Simulation summary

r2SCAN+U run on RbPuO(AsO4) in C2/c finished: formation energy per atom = -2.4 eV atom⁻¹
r2SCAN+U run on Tl2FeP2O6 in C2/m finished: formation energy per atom = -1.9 eV atom⁻¹